## 8-formula-unit anatase TiO₂ supercell with 1 Zr substituted for Ti, (001)-oriented film under 0% biaxial strain, space group P4̄2m
HSE06 on r²SCAN+rVV10 geometries results
remark: not checked against measurements
calculated band gap: 3.68 eV

## bare (0001) face of beta-Si₃N₄, surface Si atom (bonded to 4 N; 1.6 Å below the surface's top heavy atom; one of 9 alike)
PBEsol ΔSCF on r²SCAN+rVV10 geometries results
remark: its lab check passed, but had no case like this; the surface is metastable, as it has a lower form
core-level Si 2p3/2 binding energy (from the vacuum level, calibrated to one measured line): 106.57 eV

## non-crystalline SiO₂ with 4.1 surface OH groups per square nanometer, reaction O-[C4H12NSi]* + MoF6 → O-MoF5* + [C4H12NSi]F at a full inhibitor layer of bis(dimethylamino)dimethylsilane (bound by SiMe2(NMe2)2 + H* → SiC4H12N* + C2H7N; 2.1 per nm²), 1.45 nm² surface unit cell
rev-vdW-DF2//r²SCAN+rVV10 results
remark: not checked against measurements; one patch of a glass that a learned potential made; the slab has a lower form
transition-state energy (relative to the separated reactants): 1.56 eV
activation barrier (from the adsorbed state): 2.16 eV
reaction energy (from the separated reactants to the adsorbed products): 0.27 eV

## In-Ga-Zn oxide (amorphous, 5:1:3 metal atomic ratio), In atom (bonded to 6 O; 3.88 Å from the defect) at an O vacancy (charge +2; the missing O was bonded to 2 In and 1 Zn; nearest metals Zn at 2.2 Å, In at 2.3 Å, In at 2.7 Å, Zn at 3.2 Å and In at 3.3 Å)
DFT-r2SCAN results
remark: not checked against measurements; a learned potential made the glass; without the cell's charged background, about 0.2 eV higher per unit of positive charge; with the core hole its sign may differ
initial-state In 1s binding-energy shift (relative to its element's mean in the defect-free film): -0.14 eV
initial-state In 1s binding-energy shift (relative to the same atom without the defect): 0.02 eV

## gas-phase abstraction reaction of H atoms with SiH₂Cl₂ to give SiH₂Cl and HCl
r²SCAN-D4//ωB97X-D3(BJ) results
reaction enthalpy at 298 K: 24.8 kJ/mol

## an O vacancy in amorphous In-Zn oxide (In:Zn = 1:2), mean over sites, Fermi level at the conduction band minimum, against ½O2
DD-PBE0 results
remark: a learned potential made the glass; not checked against measurements; some of its traps are shallow in r2SCAN, and may ionise in a larger cell
formation energy (charge 0): 3.17 eV

## In-Ga-Zn oxide (amorphous, 3:1:2 metal atomic ratio), O atom (bonded to 1 In, 1 Ga and 2 Zn; 3.71 Å from the defect) at interstitial H (charge +1; as a hydroxyl; nearest metals Zn at 2.3 Å, Zn at 2.3 Å, Zn at 2.5 Å, In at 2.6 Å and In at 2.7 Å)
LAK on r²SCAN geometries results
remark: such values missed their lab check; a learned potential made the glass
quadrupole coupling C_Q of ¹⁷O: -2.07 MHz

## H₃PO₄-assisted hydrolysis of the Si–N bond of Si(NH₂)₂-NH in the Si(NH₂)₂NH(SiH₂NH) ring (a silicon nitride cluster model) in aqueous solution, 3 extra explicit H2O, [etchant] = 1 M, associative pathway
PBE0-D3(BJ)/SMD//B3LYP-D4 results
remark: this method missed its lab check
Gibbs energy of the reactant complex relative to the separated reactants (25 °C): -7.3 kJ/mol
Gibbs energy of the first transition state relative to the separated reactants (Si-O forms, 25 °C): 7.5 kJ/mol
Gibbs energy of the first intermediate relative to the separated reactants (adduct, 25 °C): -39.7 kJ/mol
Gibbs energy of the second transition state relative to the separated reactants (2 H transfers, 25 °C): -41.9 kJ/mol
Gibbs energy of the second intermediate relative to the separated reactants (adduct, 25 °C): -90.2 kJ/mol
Gibbs energy of the third transition state relative to the separated reactants (2 H transfers, 25 °C): -68.6 kJ/mol

## O segregated at the Σ3 (112)[11̄0] symmetric tilt grain boundary in fcc Ir, interstitial site of lowest energy, 1 impurity atom per 0.72 nm²
DFT-r2SCAN results
remark: this method missed its lab check
segregation energy from a substitutional site in bulk Ir (negative if bound): -0.66 eV

## gaseous Ir(CO)3(NO)
PBE0-D3(BJ) results
Ir-C distance (centre to ligand): 1.926 Å
Ir-N distance (centre to ligand): 1.780 Å
intrinsic atomic orbital charge on the central Ir: 0.84 e
Bader charge on the central Ir: 0.72 e

## clean W(110), bis(cyclopentadienyl)dimethylhafnium adsorbed, 1.13 nm² surface unit cell
transition-state theory on rev-vdW-DF2//r²SCAN+rVV10 results
remark: this method missed its lab check on desorption; the adsorbed molecule has a nearly broken bond
Arrhenius activation energy of molecular desorption (250 °C): 3.91 eV
log10 of the rate constant of molecular desorption in s⁻¹ (150 °C): -25.4
log10 of the rate constant of molecular desorption in s⁻¹ (250 °C): -16.5
log10 of the rate constant of molecular desorption in s⁻¹ (350 °C): -10.4
log10 of the rate constant of molecular desorption in s⁻¹ (450 °C): -6.1

## gas-phase reaction Ti(NEtMe)(OMe)3 → TiH(OMe)3 + MeN=CHMe
PBE0-D3(BJ) results
magnitude of the transition state's imaginary frequency: 183 cm-1
C-H distance in the transition state (breaking bond): 2.013 Å
Ti-N distance in the transition state (breaking bond): 2.340 Å
Ti-H distance in the transition state (forming bond): 1.758 Å